Calculated properties

Task: estimate the PBEsol result for a (11$\bar{2}$1) slab of hexagonal Cr$_{3}$CoBe$_{3}$B$_{2}$ (space group P$\bar{6}$2m).
Answer: surface energy γ 3.18 J m-2

Q: What does Boltzmann equation in r2SCAN give for orthorhombic Sc$_{2}$GeS$_{5}$ (space group Imm2) (temperature: 300)?
A: The average lattice thermal conductivity at 300 K from the Boltzmann transport equation with r2SCAN is 7.15 W/(m K), the lattice thermal conductivity along the least conductive direction at 300 K (r2SCAN) is 4.20 W/(m K), the r2SCAN anisotropy ratio (max/min) of the lattice thermal conductivity κ$_{L}$ at 300 K is 2.9, the mean phonon Γ/ω (r2SCAN, 300 K) is 1.4 % and the ratio of coherence conductivity κ$_{c}$ to total lattice thermal conductivity κ$_{L}$ at 300 K (BTE with the r2SCAN functional) is 2.40 %.

Q: What does HSE06 give for orthorhombic ScSe$_{2}$ (space group Pnma)?
A: The computed band gap is 1.70 eV.

Q: What does HSE06 give for tetragonal Nb$_{8}$Mo$_{6}$O$_{7}$ (space group P4/mmm)?
A: The computed band gap is 0.00 eV.

Task: estimate the r2SCANh result for CaBi4Nb2O11Te (space group Pmc21).
Answer: atomic volume 15.2 Å^3/atom

Task: estimate the r²SCAN result for monoclinic LiYGe$_{2}$Se$_{4}$ (space group Cm).
Answer: magnetic moment 0.00 μB per atom

Q: What does r²SCAN give for NaBa4Be2Zr2B6O18Cl3 (space group P42nm)?
A: The computed band gap is 4.81 eV.

Q: What does r2SCAN+rVV10 give for tetragonal KNaAl$_{2}$Te$_{4}$ (space group P4/mcc)?
A: The ρ is 4.32 g/cm³, the energy relative to competing phases is 1 meV/atom and the E$_{coh}$ is 3.33 eV atom⁻¹.

Task: estimate the r²SCAN result for Nd2Zn6Ge3 (space group P-62m) (remark: 4f levels left out).
Answer: computed band gap 0.00 eV

Task: estimate the r2SCAN with the coupling to phonons result for tetragonal LaCu$_{4}$P$_{3}$ (space group P4/nmm).
Answer: Sommerfeld constant from r2SCAN with any spin-orbit coupling correction included 3.59 mJ/(mol K²)

Q: What does r2SCANh give for monoclinic Rb$_{2}$BaSnTe$_{4}$ (space group P2$_{1}$/c)?
A: The formation enthalpy is -1.21 eV atom⁻¹.

Task: estimate the r²SCAN result for trigonal Hf$_{4}$Al$_{3}$SiC$_{7}$ (space group P3m1).
Answer: magnetic moment 0.00 μB per atom

Task: estimate the r²SCAN result for rhombohedral Mg$_{2}$Cu$_{3}$Ga (space group R$\bar{3}$m).
Answer: atomic volume 14.5 Å^3/atom

Task: estimate the HSE06 with spin-orbit coupling result for orthorhombic Sr$_{3}$W$_{2}$O$_{3}$N$_{4}$ (space group Fmm2).
Answer: E$_{g}$^dir − E$_{g}$ (HSE06+SOC) 1.12 eV

Task: estimate the HSEsol, of the electrons alone, at long wavelengths result for trigonal MgZn$_{2}$As$_{2}$ (space group P$\bar{3}$m1).
Answer: birefringence 0.001 and RI 3.486

Task: estimate the r2SCAN+rVV10 result for AgAl4K2O8Rb (space group P212121).
Answer: ρ 3.80 g/cm³, energy relative to competing phases 40 meV/atom and E$_{coh}$ 5.38 eV atom⁻¹

Q: What does linear response in r2SCAN give for tetragonal PdBe$_{2}$ (space group I4/mmm) (spin-orbit: if heavy)?
A: The electron-phonon coupling parameter λ$_{el}$-ph is 0.57.

Q: What does G₀W₀@r2SCAN give for cubic Ti$_{3}$Ta (space group Fm$\bar{3}$m)?
A: The hot-electron lifetime at 2 eV (G0W0) is 3.6 fs, the electron inelastic mean free path λ at 2 eV in the G0W0 approximation is 1.6 nm, the electron inelastic mean free path λ at 5 eV in the G0W0 approximation is 0.4 nm, the inelastic lifetime τ of 2 eV holes in the G0W0 approximation is 2.1 fs and the inelastic scattering length of holes at 2 eV in the G0W0 approximation is 0.7 nm.

Q: What does r²SCAN give for a (10$\bar{1}$4) slab of rhombohedral Bi$_{2}$TeF$_{4}$ (space group R$\bar{3}$m)?
A: The surface energy γ is 0.24 J m-2.

Task: estimate the Meep, on r2SCAN+rVV10 with the gap of HSE06 result for smirnite (Bi$_{2}$O$_{2}$(TeO$_{3}$)).
Answer: zone efficiency of a planar lens at 532 nm 49 %

Task: estimate the r2SCAN+rVV10 result for monoclinic Mo$_{4}$Te$_{5}$Se$_{3}$ (space group Pm).
Answer: ρ 7.16 g/cm³, E$_{coh}$ 4.17 eV atom⁻¹ and electronic density of states at the Fermi level N(E$_{F}$) 0.216 per eV per atom

Q: What does r²SCAN give for monoclinic ZnGa$_{4}$As$_{4}$S (space group Cm)?
A: The bulk modulus B$_{0}$ is 72 GPa.

Q: What does the Bethe-Salpeter equation (on r2SCAN's bands, from G0W0's gap) give for melilite-type Ca$_{2}$Al$_{2}$GeO$_{7}$ (gap: G0W0)?
A: The computed first bright exciton energy (based on the G0W0 gap) is 6.28 eV.

Q: What does r²SCAN give for chalcopyrite BeSnAs$_{2}$?
A: The maximum directional lattice thermal conductivity at 300 K from the Boltzmann transport equation with r2SCAN is 26.68 W/(m K).

Q: What does Boltzmann transport at a constant relaxation time (r2SCAN's bands fitted to HSE06's, with spin-orbit coupling) give for LaScPd2Bi2 (space group R3m) (temperature: 300, bands: hse06)?
A: The thermopower of the undoped material at 300 K is 64 uV/K.

Q: What does Boltzmann equation in PET-MAD, on a structure that the potential relaxed and DFT didn't give for monoclinic As$_{2}$Te$_{2}$Se (space group P2$_{1}$/c) (temperature: 300)?
A: The average lattice thermal conductivity at 300 K from the Boltzmann transport equation with a machine-learned potential is 1.38 W/(m K), the lattice thermal conductivity along the most conductive direction at 300 K from the Boltzmann transport equation with a machine-learned potential is 2.31 W/(m K), the lowest directional lattice thermal conductivity at 300 K from the Boltzmann transport equation with a machine-learning interatomic potential is 0.46 W/(m K), the ratio of maximum to minimum directional lattice thermal conductivity at 300 K from the Boltzmann transport equation with a machine learning interatomic potential is 4.98, the average isotopically pure lattice thermal conductivity at 300 K (BTE, machine-learning potential) is 1.39 W/(m K) and the mode-averaged relative phonon linewidth ⟨Γ/ω⟩ (MLFF + BTE, 300 K) is 1.73 %.

Task: estimate the r²SCAN result for the (120) surface of GeBrF (space group Pna21).
Answer: surface energy γ 0.12 J m-2

Task: estimate the PBEsol result for a (211) slab of tetragonal AuBe$_{2}$ (space group I4/mmm).
Answer: surface energy γ 1.39 J m-2

Task: estimate the r2SCAN+rVV10 result for tetragonal Sn$_{4}$S$_{5}$ (space group I4/m).
Answer: 633 nm reflectivity contrast between light polarizations 10 points, mean imaginary relative permittivity ε″ due to interband transitions in the 800–2500 nm range 11.2, average 700–1350 nm optical absorption per particle volume for a small spherical nanoparticle in water 11.8 μm² per μm³ and average 400–700 nm optical absorption per particle volume for a small spherical nanoparticle in water 7.9 μm² per μm³

Task: estimate the r²SCAN result for cubic Fe$_{5}$Co$_{24}$ (space group I$\bar{4}$3m).
Answer: magnetic moment 2.00 μB per atom

Task: estimate the r²SCAN result for orthorhombic Ti$_{4}$Be$_{5}$Si$_{3}$ (space group Pmn2$_{1}$).
Answer: atomic volume 12.0 Å^3/atom

Q: What does r2SCAN+U give for orthorhombic Cs$_{2}$CoO$_{3}$ (space group Cmcm)?
A: The atomic volume is 22.4 Å^3/atom.